{"formula": "UH2O4", "sg": "Cmce", "case": "+3% (100) biaxial strain", "xc": "r2SCAN+D3(BJ)", "mean electron effective mass [m_e]": 4.45}
{"formula": "MnSc6GeN", "sg": "F-43m", "xc": "PBEsol+SOC", "net magnetic moment [μB/atom]": 0.34}
{"formula": "Re5Sc", "sg": "C2/m", "xc": "hybrid DFT (HSE06)", "formation energy [eV/atom]": 0.02}
{"formula": "ordered CdSnAs0.5Sb1.5", "sg": "C2", "xc": "vdW-DF2", "formation energy [eV/atom]": -0.07}
{"formula": "Co3Si", "sg": "P63/mmc", "case": "+1.5% uniaxial strain along [1-100]", "xc": "GFN1-xTB (tight binding)", "volume [Å³/atom]": 10.5}
{"formula": "Cu2InLaTe4", "sg": "P2/m", "case": "at the lattice parameters of YInCu2Te4", "xc": "M08-HX", "onset of strong absorption (10 per μm) [eV]": 3.171, "reflectance at 589 nm [%]": 24.98, "refractive index at 589 nm": 2.998, "extinction coefficient at 589 nm": 0.000, "refractive index at 193 nm": 2.634, "extinction coefficient at 193 nm": 2.250}
{"formula": "TlPd2Pt", "sg": "P4/mmm", "case": "+0.8% (001) biaxial strain", "xc": "DFT (r2SCAN)", "strain normal to the (001) plane [%]": -1.210}
{"formula": "BiNa2Rb", "sg": "Pmmn", "xc": "SG4", "formation energy [eV/atom]": -0.33}
{"formula": "SrIr2Si2", "sg": "I4/mmm", "xc": "DFT (r2SCAN)", "lattice constant a [Å]": 4.135, "lattice constant c [Å]": 10.47, "density [g/cm³]": 9.800, "mean distance to the nearest neighbour [Å]": 2.568, "shortest distance from Ir to its first shell of neighbours [Å]": 2.400, "longest distance from Ir to its first shell of neighbours [Å]": 2.400}
{"formula": "Sc3GeN", "sg": "Pm-3m", "xc": "PET-OMat-S (machine-learned potential)", "lowest optical phonon at the zone centre (negative if imaginary) [cm⁻¹]": 111.8}
{"formula": "RuMnGdGe2", "sg": "I-4m2", "xc": "DFT-PBEsol", "remark": "not the ground state", "density of states within about 0.2 eV of the Fermi level [states/eV per atom]": 0.393, "spin polarisation near the Fermi level [%]": 8.60, "largest spin moment on one atom [μB]": 6.773}
{"formula": "IrNbBa2O6", "sg": "Fm-3m", "xc": "DFT-PBEsol", "formation energy [eV/atom]": -2.46}